Computed values

According to WC, 1T-MoTe2 [P-3m1] (remark: doubtful: it includes the strain energy of another functional's geometry) has a ΔE relative to P21/m of 168.2 meV/atom.